Calculated properties

crystal & space group & case & functional & remark & result \\
\hline
rutile SnO2 & P42/mnm & Ga on Sn's site next to a vacancy of O, in its lowest form at each charge & DD-r²SCAN & not checked against measurements & V_rel (q = +1, E_F = VBM) -3.6 Å^3; charge-state +1 relaxation volume, Fermi level pinned to the conduction band edge 5.0 Å^3; dE_f/dε_∥ ((001) biaxial strain, tension positive, charge state +1, E_F = E_VBM) 86 meV/%; formation energy change per unit tensile strain under [100] uniaxial stress, q = +1, E_F at the valence band maximum 17 meV/% \\
amorphous In-Ga-Zn oxide (In:Ga:Zn = 3:2:1) & - & In atom (neighbours O at 2.03, 2.08, 2.12, 2.33 and 2.36 Å; nearest metal In at 3.28 Å), defect-free, quenched sample 1 & HSE06 ΔSCF on r²SCAN geometries & not checked against measurements; a learned potential made the glass & E_B(In 3d) − ⟨E_B(In 3d, defect-free film)⟩ 0.30 eV \\
first intermediate in the aqueous cleavage of the Si-O bond of Si(OSiH3)F2-OSiH3 (a cluster model of SiO2) by H3PO4 with H3O⁺ & - & 3 further explicit waters, etchant at 1 mol/L, its parts already together, associative path; at this point: adduct & B3LYP-D4/C-PCM & - & d(Si–O) for the bond to the leaving group 1.667 angstrom \\
Nb₃B₃C & Cmcm & structure optimized with r2SCAN, axes chosen so that b > a > c & r²SCAN & - & ρλ along the a axis at constant λ 12.5 ×10⁻¹⁶ Ω m²; resistivity–mean free path product for transport along b, constant-λ approximation 38.9 ×10⁻¹⁶ Ω m²; ρ₀λ product along c (constant mean free path approximation) 13.5 ×10⁻¹⁶ Ω m²; resistivity-mean free path product ρλ in the constant-λ approximation (from the orientationally averaged conductivity) 16.7 ×10⁻¹⁶ Ω m² \\
hydrogen-free silicon oxycarbide glass with 9 atomic percent carbon (simulated as Si₄₂C₁₀O₆₄) & - & one Xe atom, most stable location in one simulation box, center-to-nearest-atom distance in undisturbed glass: 3.43 Å, shortest contact: Xe···O 3.47 Å & r²SCAN on r²SCAN+rVV10 geometries & not checked against measurements; the glass is a bond-switching model & dissolution energy (referenced to the free gas, negative if favorable) -0.05 eV \\
bare Ge(100) slab with p(2×2) dimer buckling & - & F atom (bonded to Ge of the surface; F-surface Ge 1.77 Å) of reacted XeF2 (split into Xe (with no bond to the surface) and 2 × F (on Ge)), surface coverage 0.78 nm⁻² & r²SCAN ΔSCF on r²SCAN+rVV10 geometries & not checked against measurements; other products may be lower & F 1s XPS chemical shift referenced to the F atom bonded to Xe in the free XeF₂ molecule -2.87 eV; initial-state F 1s chemical shift referenced to Xe-bonded F in the free XeF₂ molecule -1.06 eV; final-state term of ΔBE(F 1s) vs. gas-phase XeF₂ (reference F bonded to Xe) -1.81 eV \\
TiN(111), with a full layer of O in the places of the next N, after adsorbing 9.7 F per nm² & - & lateral cell area of 0.93 nm² & r²SCAN+rVV10 & a rebuilt layer, which a real surface needn't reach; from a provisional projection & mean ICOHP per F–Ti bond, added F with 2 Ti neighbours -3.23 eV; average covalent bond order ICOBI between F and Ti for newly added F bonded to 2 Ti 0.40 \\
amorphous InGaZnO₄ cooled from the melt at 270 K/ps & - & Zn atom (bonded to 3 O; 3.97 Å from the defect) at an O vacancy holding one H (charge +1; as H on metal; the missing O was bonded to 1 In and 2 Zn; nearest metals Zn at 1.8 Å, In at 2.2 Å, Zn at 2.3 Å, In at 2.8 Å and Ga at 3.1 Å) & HSE06 on r²SCAN geometries & such values missed their lab check; a learned potential made the glass; includes a lasting rearrangement of the glass & ⁶⁷Zn quadrupole coupling C_Q (eQV_zz/h) 38.7 MHz \\